First-principles data

r2SCAN+rVV10 with HSE06 band edges predicts that orthorhombic PbZrO3(001) on top of orthorhombic Rh2S3(100) has a valence offset (film less substrate) of -1.49 eV and a conduction offset (film less substrate) of 0.89 eV. r2SCAN+rVV10 with HSE06 band edges predicts that P21/c Bi2O3(10-1) on I4/mmm Sr2TiO4(001) has a valence offset (film less substrate) of 0.85 eV. r2SCAN+rVV10 predicts that cubic CdTe(110) on top of tetragonal CdZnTe2(112) [zincblende (110)], fit 2 (remark: not checked against measurements) has a valence offset (film less substrate) of -0.09 eV and a conduction offset (film less substrate) of -0.28 eV. r2SCAN+rVV10 gives tetragonal CuGaTe2(110) on top of cubic GaSb(110) a valence offset (film less substrate) of -0.10 eV. DFT-HSE06 predicts that cubic BeTe(110) on top of tetragonal Si3Ge(112) [diamond structure (110)] (remark: not checked against measurements) has a valence offset (film less substrate) of -0.50 eV and a conduction offset (film less substrate) of 1.04 eV. r2SCAN+rVV10 with HSE06 band edges predicts that Fm-3m KI(100) on Pm-3m RbGeI3(110) has a valence offset (film less substrate) of -1.47 eV and a conduction offset (film less substrate) of 2.88 eV. r2SCAN+rVV10 with HSE06 band edges predicts that cubic AgCl(100) on top of orthorhombic Sb2S3(100) has a valence offset (film less substrate) of 0.06 eV and a conduction offset (film less substrate) of 0.63 eV. r2SCAN+rVV10 with HSE06 band edges predicts that orthorhombic GeSe(001) on top of orthorhombic MoO3(100) has a valence offset (film less substrate) of 3.10 eV and a conduction offset (film less substrate) of 1.23 eV. DFT-HSE06 gives tetragonal AlInAs2(100) [zincblende (110)] on top of cubic Ge(110) (remark: not checked against measurements) a valence offset (film less substrate) of -0.76 eV and a conduction offset (film less substrate) of -0.06 eV. r2SCAN+rVV10 with HSE06 band edges predicts that P21/c Ba2Bi2O5(100) on P-3m1 CaZn2As2(10-11) has a valence offset (film less substrate) of -1.95 eV and a conduction offset (film less substrate) of -0.43 eV. r2SCAN+rVV10 with HSE06 band edges gives 4H SiC(11-20) on top of orthorhombic Si2N2O(110) a valence offset (film less substrate) of 1.87 eV and a conduction offset (film less substrate) of -1.64 eV. DFT-HSE06 gives cubic CdSe(110) on top of tetragonal AgAlTe2(110), fit 3 (remark: this method missed its lab check) a valence offset (film less substrate) of -0.80 eV and a conduction offset (film less substrate) of -1.37 eV. r2SCAN+rVV10 with HSE06 band edges predicts that hexagonal MoSe2(0001) on top of trigonal Te(10-10) has a valence offset (film less substrate) of -0.74 eV and a conduction offset (film less substrate) of 0.25 eV. r2SCAN+rVV10 with HSE06 band edges predicts that monoclinic Y2MoO6(100) on top of tetragonal HfO2(100) has a valence offset (film less substrate) of 0.99 eV and a conduction offset (film less substrate) of -1.98 eV. r2SCAN+rVV10 with HSE06 band edges gives hexagonal WS2(0001) on top of hexagonal SrIn2P2(0001) a valence offset (film less substrate) of -0.35 eV and a conduction offset (film less substrate) of 0.15 eV. r2SCAN+rVV10 with HSE06 band edges gives cubic MgAl2O4(100) on top of tetragonal ZnGeAs2(100) a valence offset (film less substrate) of -4.11 eV and a conduction offset (film less substrate) of 2.14 eV. r2SCAN+rVV10 with HSE06 band edges predicts that rhombohedral La4Ti3O12(10-14) on top of orthorhombic Ta3N5(110) has a valence offset (film less substrate) of -2.24 eV and a conduction offset (film less substrate) of 0.02 eV. r2SCAN+rVV10 with HSE06 band edges gives hexagonal InN(11-20) on top of cubic BaZrO3(100) a valence offset (film less substrate) of 1.49 eV and a conduction offset (film less substrate) of -2.50 eV. r2SCAN+rVV10 with HSE06 band edges gives P-4m2 Ga2AsP(100) [zincblende (110)] on F-43m ZnSe(110) (remark: not checked against measurements) a valence offset (film less substrate) of 0.78 eV and a conduction offset (film less substrate) of 0.20 eV. r2SCAN+rVV10 gives tetragonal InGaP2(100) [zincblende (110)] on top of tetragonal ZnGeAs2(110) (remark: not checked against measurements) a valence offset (film less substrate) of -0.42 eV and a conduction offset (film less substrate) of 0.36 eV. r2SCAN+rVV10 with HSE06 band edges gives R-3m Ba3As2O8(01-12) on Fm-3m SrF2(110) a valence offset (film less substrate) of 2.41 eV and a conduction offset (film less substrate) of -0.39 eV. r2SCAN+rVV10 with HSE06 band edges predicts that hexagonal SrAgP(10-12) on top of orthorhombic Cs2S(001) has a valence offset (film less substrate) of 2.29 eV and a conduction offset (film less substrate) of 0.01 eV. r2SCAN+rVV10 with HSE06 band edges predicts that rhombohedral CaGa2As2(10-14) on top of rhombohedral Te4O9(0001) has a valence offset (film less substrate) of 3.27 eV and a conduction offset (film less substrate) of 0.06 eV. r2SCAN+rVV10 with HSE06 band edges predicts that F-43m ZnS(110) on Ia-3 Y2O3(110) has a valence offset (film less substrate) of 1.67 eV and a conduction offset (film less substrate) of -0.61 eV.